Calculated properties

| Crystal | Space group | Case | Method | Remark | Result | experiment |
|---|---|---|---|---|---|---|
| orthorhombic SnHfSi₂O₈ | Cmmm, No. 65 | constrained to the SnGeSi₂O₈ lattice | DFT (PBE) | - | average nearest-neighbor distance 1.805 angstrom; ⟨d_NN⟩ (Hf site, 6-fold coordination) 2.019 angstrom | - |
| orthorhombic TaFeAs | Pnma, No. 62 | - | DFT (PBE) | - | cell volume per atom 14 A^3/atom | - |
| tetragonal CaTiO₃ | P4mm, No. 99 | constrained to the PbTiO₃ lattice | hybrid DFT (HSE06) | - | calculated minimum direct band gap 4.475 eV | unstrained CaTiO3 (orthorhombic perovskite, Pnma): smallest direct gap 3.5 eV (Gamma-Gamma, approximate) |
| cubic Sr₆N₂BiP | Fm-3m, No. 225 | - | DFT (r2SCAN) | - | cell volume per atom 27 A^3/atom | - |
| ScTaSbP | P-6m2 | -2.4% uniaxial strain along [1-100] | DFT (PBEsol) | - | average transverse strain 0.812 % | - |
| monoclinic V₄S₃Se₃Te₂ | Pm, No. 6 | - | DFT (LDA) | doubtful: it includes the strain energy of another functional's geometry | enthalpy of formation -0.8 eV atom⁻¹ | - |
| cubic La₂ZnTiO₆ | Fm-3m, No. 225 | - | DFT (PBEsol) | - | enthalpy of formation -3.0 eV atom⁻¹ | - |
| cubic Cu₂AuBi | F-43m, No. 216 | - | r2SCAN+rVV10 | doubtful: the k-mesh, or the interpolation on it, may be too coarse | average DOS within approximately ±0.2 eV of the Fermi level 0.451 states/eV per atom; Fermi-surface average of v_F 7.045 10⁵ m/s | - |